DFT results

When a C atom (in a molecule with no bond to the surface; bonded to N and 3 C; one of 2 alike) of intact adsorbed Mo(NtBu)2(NMe2)2 on (101) surface of α-cristobalite SiO₂ with a single-silanol density of 4.9 nm⁻² (0.61 nm⁻² coverage) is calculated with r²SCAN ΔSCF on r²SCAN+rVV10 geometries (remark: its lab check passed, but had no case like this), the C 1s BE (vs. E_vac of the adsorbate-free surface, one-point calibration to experiment) is 291.53 eV. We ran PBEsol ΔSCF on r²SCAN+rVV10 geometries on a C atom (bonded to 3 H and C; C-C 1.54 Å) of intact adsorbed Ta(NtBu)(NEt2)3 on bare α-Al2O3(0001) (coverage 0.73 per nm²) (remark: its lab check passed, but had no case like this; partly dissociated, with a bond stretched by over 18%) and found that its C 1s BE (vs. E_vac of the adsorbate-free surface, one-point calibration to experiment) is 290.43 eV. We ran r²SCAN ΔSCF on r²SCAN+rVV10 geometries on a C atom (bonded to O and 2 C; one of 2 alike) of intact adsorbed acetylacetone (enol) on hydroxylated m-HfO₂(001) at a bridging OH coverage of 7.6 nm⁻² (0.95 nm⁻² coverage) (remark: its lab check passed, but had no case like this; at best metastable, as a reacted form is lower; less sure, as electrons probably drifted into a level that the hole pulls down) and found that its C 1s BE (vs. E_vac of the adsorbate-free surface, one-point calibration to experiment) is 292.50 eV. When a C atom (bonded to H, 2 C and Co, and to Ru of the surface; one of 4 alike) of intact adsorbed CoCp2 on clean (0001) surface of ruthenium (0.99 nm⁻² coverage) is calculated with r²SCAN ΔSCF on r²SCAN+rVV10 geometries (remark: its lab check passed, but had no case like this; may be in another magnetic state), the BE(C 1s) relative to the Fermi edge with single-line experimental calibration is 284.40 eV. When a C atom (in CH3AlCl; bonded to 3 H and Al) of the adsorbed product of the step O-H* + AlMe2Cl → O-AlMeCl* + CH4 on hydroxylated m-ZrO₂(-111) at a bridging OH coverage of 4.5 nm⁻² (0.75 nm⁻² coverage) is calculated with HSE06 ΔSCF on r²SCAN+rVV10 geometries (remark: its lab check passed, but had no case like this; the product may have lower forms), the C 1s BE (vs. E_vac of the adsorbate-free surface, one-point calibration to experiment) is 288.24 eV. We ran r²SCAN ΔSCF on r²SCAN+rVV10 geometries on a C atom (in a molecule with no bond to the surface; bonded to O and 2 C; one of 2 alike) of intact adsorbed 2,2,6,6-tetramethyl-3,5-heptanedione (enol) on (0001) surface of β-Si₃N₄ with NH₂ and NH coverages of 6.0 and 6.0 nm⁻² (0.67 nm⁻² coverage) (remark: its lab check passed, but had no case like this; less sure, as electrons probably drifted into a level that the hole pulls down) and found that its C 1s BE (vs. E_vac of the adsorbate-free surface, one-point calibration to experiment) is 291.61 eV.